1. 4H-SiC, Cl-B pair (Cl(C)–B(Si)), 4H polytype, charge 0, on the C site with 4 Si at 1.88 to 1.90 Å and the Si site with 4 C at 1.88 to 1.89 Å, atom: Cl with 3 Si at 2.19 to 2.62 Å and 1 B at 2.37 Å, part of the defect: HSE06 ΔSCF on r2SCAN geometries (remark: such values missed their lab check, which had only other elements) Cl 2p binding energy minus that of chlorine substituting for carbon in charge state +3 -2.10 eV
2. amorphous Ga-Zn oxide (Ga:Zn = 2:1), O atom (bonded to 3 Ga; 3.05 Å from the defect) at interstitial H (charge -1; as a hydroxyl; nearest metals Ga at 2.4 Å, Zn at 2.4 Å, Zn at 2.5 Å, Ga at 3.0 Å and Ga at 3.4 Å): HSE06 on r2SCAN geometries (remark: such values missed their lab check; a learned potential made the glass; metals trap two of the electrons; includes a lasting rearrangement of the glass) ¹⁷O NMR quadrupolar coupling parameter C_Q 6.12 MHz
3. In2O3 (Ia-3) with S on 2.08% of the O sites (9.5×10²⁰ cm⁻³), periodic array of neutral dopants, at the undoped r2SCAN lattice, no spin-orbit coupling: HSE06 on r2SCAN geometries (remark: not checked against measurements) M_rms·V_cell for dopant scattering of electrons (q = 0.62 Å⁻¹, states 1.21 eV from Ec) 28 eV Å³
4. NH2NH(ads) on Ir(211) with an initial EtCp coverage of 1.6 per nm², simulation cell of 1.82 nm² in the surface plane: optB88-vdW//rev-vdW-DF2 (remark: the same calculation in rev-vdW-DF2 missed its lab check on clean surfaces; the clean surface's cell may differ in width) adsorption energy penalty vs. the clean surface (positive = weaker binding) 0.22 eV
5. monoclinic ZrO2 (space group P21/c), La on Zr's site next to a vacancy of O, charge 0, spin 1/2, on the O site with 3 Zr at a mean 2.09 Å, about C1 symmetry, nucleus: O with 4 Zr at 2.16 to 2.31 Å, 5.65 Å from the atom with the most spin: r2SCAN on HSE06 geometries (remark: in a test radical the isotropic part was over 25% off the all-electron value) ¹⁷O Fermi contact term -19.3 MHz, axial component of the ¹⁷O hyperfine tensor, (A∥ − A_iso)/2 -1.98 MHz
6. clean Ta(110) single-crystal surface, ordered monolayer of the thiol C7H8S (R-SH → RS* + ½ H2, R = benzyl), coverage 3.72 molecules nm⁻², 2 per surface cell: r2SCAN+rVV10 on rev-vdW-DF2 geometries (remark: not checked against measurements) WF of the uncoated surface 5.01 eV
7. ZnO, Ga-Ag pair (Ga(Zn)–Ag(Zn)), charge +1, spin 1/2, about C1 symmetry, nucleus: Zn with 4 O at 1.96 to 1.99 Å, 3.08 Å from the atom with the most spin: HSE (remark: the isotropic part lacks core polarization) isotropic hyperfine coupling constant of ⁶⁷Zn -5.78 MHz, axial hyperfine parameter b(⁶⁷Zn) (where A∥ = a + 2b) 0.75 MHz
8. bare GaAs(111)B surface in its (2×2) phase, reaction Zn(CH3)2(g) → ZnCH3* + CH3* (dissociative adsorption) at two atoms of one trimer (bare As and bare As), 1.66 nm² slab cell: HSE06-D3(BJ)//r2SCAN+rVV10 (remark: not checked against measurements) adsorption energy before reaction (negative if bound) -0.52 eV, energy change on going from the separated reactants to the product -1.12 eV
9. ZnS in the cubic F-43m structure with 6.25% of the Zn atoms replaced by Al (1.6×10²¹ cm⁻³), non-SOC calculation, ordered array of neutral impurities, host at its undoped r2SCAN lattice constants: TASK on r2SCAN geometries (remark: the same calculation in HSE06 missed its lab check; the sampled k-points may miss some valleys) conduction-electron optical mass m_opt 0.503 m_0, unscreened free-carrier plasma energy 2.09 eV
10. second TS in the In-O bond-breaking reaction of the In2O3 model cluster In(OH)F(H2O)-OIn(OH)2(H2O) with HF2⁻(aq), 3 further explicit waters, etchant at 1 mol/L, a path on which the metal first binds the new group; at this point: In-F forms: ωB97M-V/SMD//B3LYP-D4 In-O Wiberg bond order (bond to the leaving group) 0.38, IAO-derived charge of the indium center 1.61 e, q_IAO(leaving O) -0.91 e, Wiberg index for the partially formed In-F bond 0.10
11. In_i in amorphous Ru37Ta37N26, starting positions at the largest voids, after relaxation, mean over sites: r²SCAN (remark: this method missed its lab check; a learned potential made the glass; single hops understate the barrier to diffusion) lowest barrier for a single hop 1.80 eV, solution energy at the easiest hop's saddle against bulk In 3.64 eV
12. cubic Rh (space group Fm-3m, No. 225), Cu randomly substituted for Rh, 5.8 defects per 100 lattice sites: r2SCAN on PBEsol geometries density of states at the Fermi level 1.2 states/(eV atom)